Calculations on YTiP2 (R-3m) with r²SCAN yield an yttrium 4d occupation number per atom of 2.2, a titanium 3d occupation number per atom of 2.8, an occupied Ti 3d band center relative to the Fermi level of -2.78 eV, a phosphorus 3p occupation number per atom of 3.9 and an occupied P 3p band center relative to the Fermi level of -3.41 eV.
Calculations on WMo3B4 (Imm2) with r²SCAN yield a tungsten 5d occupation number per atom of 4.9, an occupied W 5d band center relative to the Fermi level of -4.21 eV, a molybdenum 4d occupation number per atom of 5.2, an occupied Mo 4d band center relative to the Fermi level of -3.91 eV, a boron 2p occupation number per atom of 2.5 and an occupied B 2p band center relative to the Fermi level of -5.67 eV.